Computed values

With DFT (LDA), we obtain for rhombohedral Sn7Si2C in R3m (remark: doubtful: it includes the strain energy of another functional's geometry) a formation enthalpy of 0.6 eV per atom. Calculations on tetragonal NaAlGeSe4 in I-4 (lattice fixed to that of AgAlGeSe4) with DFT-HSE06 yield a calculated bandgap energy of 2.9 eV.